DFT results

MoTi2Mg, thin film exposing the (110) face, approximately 9 Å thick, indexed in the unit cell of the ordered structure; DFT-LDA; workfunction 4.45 eV
PtCo2(100) surface (C2/m, no. 12), t_film = 11.6 Å; HSE06 hybrid DFT; workfunction 4.43 eV
AuPd2Ba(10-10) surface (R-3m, no. 166), t_film = 4.0 Å; MS-B86bl; workfunction 3.09 eV
Pt5Mn(010) surface (Cmmm, no. 65), t_film = 11.7 Å; DFT (PBEsol); workfunction 5.55 eV
Ga2BaSi2(100) surface (Cmcm, no. 63), t_film = 8.5 Å; DFT (PBEsol); workfunction 3.53 eV
CoHfSi2(001) surface (Cmcm, no. 63), t_film = 5.8 Å; DFT (PBEsol); workfunction 4.53 eV
Ru2YCP(100) surface (Cmcm, no. 63), t_film = 5.6 Å; r2SCAN meta-GGA; workfunction 4.00 eV
η-Ti3N2(11-20) surface, t_film = 8.9 Å; DFT-LDA; workfunction 3.17 eV
Al3ZnCa3Ge2(10-10) surface (P-62m, no. 189), t_film = 6.0 Å; HSE06 hybrid DFT; workfunction 3.39 eV
Rh5Mg4Ge(110) surface (P4/mmm, no. 123), t_film = 4.3 Å; HSE06 hybrid DFT; workfunction 4.13 eV
NiVSi(010) surface (Pnma, no. 62), t_film = 7.0 Å; BEEF-vdW; workfunction 4.81 eV
AlCu2Hf(10-10) surface (P63/mmc, no. 194), t_film = 3.6 Å; r2SCAN meta-GGA; workfunction 3.69 eV